Calculations on Zr2Si in Pnma (biaxial ε∥ = -1.2%, (001) plane) with r²SCAN yield a density of states within about 0.4 eV of the Fermi level of 0.907 states/eV per atom, an energy relative to the unstrained cell of 3.610 meV/atom and a mean in-plane stress, positive in tension of -2.404 GPa.
Calculations on LaY3Hf4O14 in R-3m (biaxial ε∥ = -1.5%, (0001) plane) with GGA-PBEsol yield a mean in-plane stress, positive in tension of -5.567 GPa.
With HSE, we obtain for ScNiO3 in Pnma (moments aligned ferromagnetically) a largest spin moment on one atom of 1.064 μB.
With r²SCAN, we obtain for K2CuAuCl6 in I4/mmm (remark: doubtful: two programs disagree under PBEsol) an onset of strong absorption (10 per μm) of 0.424 eV, a refractive index at 589 nm of 1.063 and an extinction coefficient at 589 nm of 0.961.
With HSEsol, we obtain for C10H12P2O4 in P-1 (pressurized to 2 GPa) a calculated band gap of 4.39 eV.
With HSE, we obtain for NiN4H6O4 in C2/m (pressurized to 4 GPa) an onset of strong absorption (10 per μm) of 3.912 eV, a reflectance at 589 nm of 10.66 %, a refractive index at 589 nm of 1.970, an extinction coefficient at 589 nm of 0.000, a refractive index at 193 nm of 1.616 and an extinction coefficient at 193 nm of 0.765.
With r²SCAN+D3(BJ)+SOC, we obtain for C26H16Te2 in P21/c a calculated smallest direct gap of 2.159 eV.
With PET-OMat-S (machine-learned potential), we obtain for Ta3Nb2VAs3P3 in C2 (uniaxial strain ε = +1.5% along [001]) a volume of 16.7 Å³ per atom.
Calculations on Y12InSn3 in P4/mmm with r²SCAN yield a density of states within about 0.4 eV of the Fermi level of 1.301 states/eV per atom.
With HSE06+D3, we obtain for ZrPtS4 in P2/m (uniaxial strain ε = +0.5% along [001]) a calculated band gap of 1.48 eV.
With SevenNet-0+D3(BJ) (machine-learned potential), we obtain for Sr3Ga2O6 in R-3c a formation energy of -2.44 eV per atom.
Calculations on BaMg2P2O8 in P-3 (biaxial ε∥ = -3%, (0001) plane) with GGA-PBEsol yield a mean electron effective mass of 0.50 electron masses.